Computed values

Compound; Space group; System; Theory; Remark; Result
Zr3Ti3In2C2; P-4m2; +2.25% biaxial strain in the (001) plane, other dimensions held; r²SCAN; -; DOS within ~0.2 eV of E_F 0.672 states/eV per atom
monoclinic CoNi₃Sn₄; P2/m; -; LDA; -; DOS within ~0.2 eV of E_F 0.557 states/eV per atom
tetragonal ordered In₀.₅Ga₀.₅Bi; P4̄m2; on the lattice of InGaSb2; PBE+SOC; doubtful; DOS within ~0.2 eV of E_F 0.096 states/eV per atom
monoclinic Zr₂TiPtSi₄; Pm; -; LAK; doubtful: the average over energy may be far from the value at the Fermi level itself, and can even change the other way; DOS within ~0.2 eV of E_F 0.396 states/eV per atom
hcp Cu; -; started as hcp; PBE; -; "DOS within ~0.2 eV of E_F 0.334 states/eV per atom; mean magnitude of the group velocity on the Fermi surface 9.582 10⁵ m/s"
cubic InBaH₃; Pm3̄m; -; r²SCAN; -; DOS within ~0.2 eV of E_F 0.353 states/eV per atom
zinc blende WN; -; -; PBE; -; DOS within ~0.2 eV of E_F 0.916 states/eV per atom
layered perovskite Sr₂MoO₄; -; +1.6% biaxial strain in the (100) plane; PBEsol; -; "DOS within ~0.2 eV of E_F 0.353 states/eV per atom; strain-induced change in total energy 6.850 meV/atom; average in-plane stress (σ_xx + σ_yy)/2 (tensile > 0) 4.843 GPa"
C15 YIr₂; Fd3̄m; +0.5% biaxial strain in the (001) plane; PBE+rVV10L; -; DOS within ~0.2 eV of E_F 0.610 states/eV per atom
hexagonal WAsI; P6̄m2; at 2 GPa; r²SCAN; -; DOS within ~0.2 eV of E_F 0.729 states/eV per atom
Fe2CoNi; P4/mmm; +1% uniaxial strain along [001], other dimensions held; LDA; -; "DOS within ~0.2 eV of E_F 1.178 states/eV per atom; mean magnitude of the group velocity on the Fermi surface 2.332 10⁵ m/s; spin polarization around the Fermi energy -74.78 %; largest single-site spin moment (m_max) 2.599 Bohr magnetons; strain-induced change in total energy 0.709 meV/atom; uniaxial stress (tension positive) 2.826 GPa"
monoclinic Zr₂TiPdSi₄; Pm; +2.4% biaxial strain in the (010) plane; r²SCAN; -; "DOS within ~0.2 eV of E_F 0.516 states/eV per atom; strain-induced change in total energy 10.15 meV/atom; average in-plane stress (σ_xx + σ_yy)/2 (tensile > 0) 3.904 GPa"